Calculated properties

Calculations on BaCl6Sn2 (C2/m, monoclinic) with AFQMC on cohesion (against r2SCAN+rVV10) yield an AFQMC correction to E_coh of -0.06 eV/atom.
Calculations on AsNa3S4 (I-43m, cubic) with AFQMC on cohesion (against r2SCAN+rVV10) yield an AFQMC correction to E_coh of -0.01 eV/atom.
With AFQMC on cohesion (against r2SCAN), we obtain for InS4Sb (P2/m, monoclinic) an AFQMC correction to E_coh of 0.09 eV/atom.
With AFQMC on cohesion (against r2SCAN+rVV10), we obtain for AgBaP (P63/mmc, hexagonal) an AFQMC correction to E_coh of -0.35 eV/atom.
Calculations on rock-salt BaS (Fm-3m) with AFQMC on cohesion (against r2SCAN+rVV10) yield an AFQMC correction to E_coh of -0.20 eV/atom.
With AFQMC on cohesion (against r2SCAN), we obtain for Na2HgGeSe4 (I-42m) an AFQMC correction to E_coh of 0.08 eV/atom.
Calculations on Ca(N3)2 (Fddd) with AFQMC on cohesion (against r2SCAN) yield an AFQMC correction to E_coh of -0.09 eV/atom.
With AFQMC on cohesion (against r2SCAN), we obtain for GeNNa (P63mc, hexagonal) an AFQMC correction to E_coh of 0.07 eV/atom.
Calculations on AuS2Tl (P4/mbm, tetragonal) with AFQMC on cohesion (against r2SCAN) yield an AFQMC correction to E_coh of 0.07 eV/atom.
With AFQMC on cohesion (against r2SCAN), we obtain for O2Sn (I-42d, tetragonal) an AFQMC correction to E_coh of 0.09 eV/atom.
Calculations on K3S4Sb (I-43m, cubic) with AFQMC on cohesion (against r2SCAN) yield an AFQMC correction to E_coh of 0.07 eV/atom.
With AFQMC on cohesion (against r2SCAN), we obtain for ordered Sr0.5Ca0.5O (P4/mmm, tetragonal) an AFQMC correction to E_coh of -0.12 eV/atom.
With AFQMC on cohesion (against r2SCAN), we obtain for Bi2O3 (P-3m1, trigonal) an AFQMC correction to E_coh of 0.08 eV/atom.
Calculations on S4Sn3 (C2/m, monoclinic) with AFQMC on cohesion (against r2SCAN+rVV10) yield an AFQMC correction to E_coh of -0.04 eV/atom.
With AFQMC on cohesion (against r2SCAN+rVV10), we obtain for GeMgP2 (I-42d, tetragonal) an AFQMC correction to E_coh of -0.07 eV/atom.
Calculations on NaCl-type MgTe with AFQMC on cohesion (against r2SCAN+rVV10) yield an AFQMC correction to E_coh of -0.14 eV/atom.
With AFQMC on cohesion (against r2SCAN), we obtain for CdF4Rb2 (I4/mmm, tetragonal) an AFQMC correction to E_coh of -0.02 eV/atom.
With AFQMC on cohesion (against r2SCAN), we obtain for SrCaS2 (P4/mmm) an AFQMC correction to E_coh of -0.06 eV/atom.
With AFQMC on cohesion (against r2SCAN), we obtain for K3NO3 (I4cm, tetragonal) an AFQMC correction to E_coh of -0.04 eV/atom.
Calculations on Ag2MgSiTe4 (I-42m, tetragonal) with AFQMC on cohesion (against r2SCAN+rVV10) yield an AFQMC correction to E_coh of -0.13 eV/atom.
With AFQMC on cohesion (against r2SCAN+rVV10), we obtain for Cl4H2Sr (Fdd2, orthorhombic) an AFQMC correction to E_coh of -0.03 eV/atom.
Calculations on cubic perovskite O3PbTi with AFQMC on cohesion (against r2SCAN) yield an AFQMC correction to E_coh of -0.08 eV/atom.
With AFQMC on cohesion (against r2SCAN), we obtain for chalcopyrite-type LiN2P an AFQMC correction to E_coh of 0.04 eV/atom.
Calculations on AgInMg2Te4 (I-42m, tetragonal) with AFQMC on cohesion (against r2SCAN+rVV10) yield an AFQMC correction to E_coh of -0.13 eV/atom.
With AFQMC on cohesion (against r2SCAN), we obtain for N2SrTi (P4/nmm, tetragonal) an AFQMC correction to E_coh of -0.16 eV/atom.
With AFQMC on cohesion (against r2SCAN), we obtain for antifluorite K2Te an AFQMC correction to E_coh of 0.00 eV/atom.
With AFQMC on cohesion (against r2SCAN), we obtain for half-Heusler AsLiMg an AFQMC correction to E_coh of -0.01 eV/atom.
Calculations on Mg3N4W (Pmn21, orthorhombic) with AFQMC on cohesion (against r2SCAN) yield an AFQMC correction to E_coh of 0.03 eV/atom.
With AFQMC on cohesion (against r2SCAN), we obtain for N3SrW (P1, triclinic) an AFQMC correction to E_coh of 0.06 eV/atom.
Calculations on hexagonal Li2O2 (P63/mmc, hexagonal) with AFQMC on cohesion (against r2SCAN) yield an AFQMC correction to E_coh of 0.01 eV/atom.
With AFQMC on cohesion (against r2SCAN+rVV10), we obtain for CuAu-type In0.5Ga0.5As an AFQMC correction to E_coh of -0.13 eV/atom.
Calculations on ilmenite-type AgO3Sb with AFQMC on cohesion (against r2SCAN) yield an AFQMC correction to E_coh of -0.02 eV/atom.